Computed values

| crystal | symmetry | experiment | functional | birefringence Δn | refraction index |
|---|---|---|---|---|---|
| zincblende MgS | - | MgS (halite type, Fm-3m): refractive index 2.272 (at 589 nm) | HSEsol, of the electrons alone, at long wavelengths | 0.000 | 1.950 |
| SrGa2S4 | Cccm, #66 | - | r2SCAN, of the electrons alone, at long wavelengths | 0.234 | 2.183 |
| Ba2PrSbO6 | R-3, #148 | - | r2SCANh, of the electrons alone, at long wavelengths | 0.018 | 1.965 |
| Zr3GeO8 | I-42m | - | r2SCAN, of the electrons alone, at long wavelengths | 0.086 | 2.189 |
| Bi2Mo2O9 | Pbcn, #60 | - | r2SCANh, of the electrons alone, at long wavelengths | 0.191 | 2.312 |
| orthorhombic In2Mo3O12 | - | - | HSE06, of the electrons alone, at long wavelengths | 0.021 | 1.675 |
| chalcopyrite LiAlTe2 | - | - | r2SCAN, of the electrons alone, at long wavelengths | 0.054 | 2.367 |
| InCrCl6 | C2 | - | HSE06, on the structure from r2SCAN, of the electrons alone, at long wavelengths | 0.194 | 1.789 |
| chalcopyrite CuAlTe2 | - | refractive index 3.3 (chalcopyrite) | r2SCAN, of the electrons alone, at long wavelengths | 0.008 | 2.929 |
| Ti2VO5 | C2/c, #15 | - | PBEsol+U, on the structure from r2SCAN+U, of the electrons alone, at long wavelengths | 0.778 | 3.443 |
| hexagonal BaTiO3 | - | refractive index 2.2 (hexagonal, mean index); BaTiO3 (P4mm): size of the birefringence 0.064 (single crystal, at 600 nm) | r2SCANh, of the electrons alone, at long wavelengths | 0.060 | 2.259 |
| RbCO | I4/mmm, #139 | - | r2SCAN, of the electrons alone, at long wavelengths | 0.202 | 1.635 |
| Zn2GeSe4 | I-4, #82 | - | r2SCAN, of the electrons alone, at long wavelengths | 0.016 | 2.681 |
| BaTi4O9 | Pmmn, #59 | refractive index 2.41 (orthorhombic, at 589 nm, middle principal value) | r2SCANh, of the electrons alone, at long wavelengths | 0.063 | 2.209 |
| melilite-type Er2Be2SiO7 | - | - | r2SCANh, of the electrons alone, at long wavelengths | 0.035 | 1.813 |
| BaDy2O4 | Pnma | - | r2SCAN0, of the electrons alone, at long wavelengths | 0.028 | 1.925 |
| MgHgTe2 | R3m | - | HSEsol, of the electrons alone, at long wavelengths | 0.154 | 2.788 |
| HgGaAlSe4 | I-4, #82 | - | r2SCANh, of the electrons alone, at long wavelengths | 0.084 | 2.574 |
| Ag2MgSiS4 | I-42m | - | r2SCANh, of the electrons alone, at long wavelengths | 0.128 | 2.234 |
| Na2MgSnS4 | C2, #5 | - | r2SCAN, of the electrons alone, at long wavelengths | 0.084 | 2.116 |
| Rb2HgSnTe4 | I-42m, #121 | - | HSEsol, of the electrons alone, at long wavelengths | 0.512 | 2.639 |
| CdZn2S3 | Cc, #9 | - | r2SCANh, of the electrons alone, at long wavelengths | 0.012 | 2.284 |
| SmSbO4 | P-1, #2 | - | r2SCANh, of the electrons alone, at long wavelengths | 0.054 | 1.974 |
| PbTi2O6 | C2/m, #12 | - | r2SCANh, of the electrons alone, at long wavelengths | 0.163 | 2.416 |